Computed values

cubic B6 O13 Zn4 (I-43m) by HSE06 with spin-orbit coupling where it matters, at 300 K => density-of-states mass of the electrons in HSE06 0.65 mₑ
monoclinic iron palladium (FePd) (C2/m) by r2SCAN meta-GGA => volume 13.7 Å³ per atom
trigonal Al3 Ni2 Pt1 (P-3m1) by r2SCAN meta-GGA => formation energy -0.79 eV per atom
Sc3Hf7C9 (R-3m) by r2SCAN meta-GGA (remark: the magnetic order is undecided) => largest atomic moment 0.01 μB, magnetisation 0.02 T, size of the spin polarisation at Fermi level 48 %